DFT results

[r2SCAN+rVV10 shifted to the HSE06 gap] tin disulfide (space group R-3m, #166): n(E ⊥ c) at 589 nm = 2.80, c-axis refractive index at 589 nm = 2.62; vs experiment: SnS2 (P-3m1): refractive index = 2.85 (in the basal plane), refractive index = 2.16 (along c)
[r2SCAN shifted to the HSE06 gap] BaSrSi (space group Pnma): refractive index along the a axis at 589 nm = 3.52, refractive index n along [010] at λ = 589 nm = 3.19, c-axis refractive index at 589 nm = 4.10
[r2SCAN+U+rVV10 shifted to the HSE06 gap] C4H17MnN3O10S (space group P-1, #2): refractive index at 589 nm in a direction 9° from the a axis = 1.50, real part of the refractive index at 589 nm with the electric field 25° off the b axis = 1.63, refractive index at 589 nm at 31° to the c axis = 1.71
[r2SCAN shifted to the HSE06 gap] Hf(AsO4)F (space group C2/m, #12): refractive index n along [010] at λ = 589 nm = 1.77, refractive index at 589 nm in a direction 11° from the a axis = 1.81, refractive index at 589 nm at 28° to the c axis = 1.83
[r2SCAN+rVV10 shifted to the HSE06 gap] cadmium sulphide (space group I4/m, #87): n(E ⊥ c) at 589 nm = 2.28, c-axis refractive index at 589 nm = 2.31; vs experiment: CdS (P63mc): refractive index = 2.5 (at 589.3 nm, in the basal plane); CdS (wurtzite, P63mc): refractive index = 2.32 (at 1400 nm, along c, 300 K)
[r2SCAN shifted to the HSE06 gap] NaAcTc2O8 (space group I-4, #82): n(E ⊥ c) at 589 nm = 1.88, c-axis refractive index at 589 nm = 2.17
[r2SCAN+rVV10 shifted to the HSE06 gap] SeF (space group P1, #1): refractive index at 589 nm at 19° to the c axis = 2.11, real part of the refractive index at 589 nm with the electric field 27° off the b axis = 2.24, refractive index at 589 nm for light polarized almost perpendicular to the bc plane = 2.88
[r2SCAN+rVV10 shifted to the HSE06 gap] Li2TlInTe4 (space group I-4, #82): n(E ⊥ c) at 589 nm = 3.57, c-axis refractive index at 589 nm = 3.63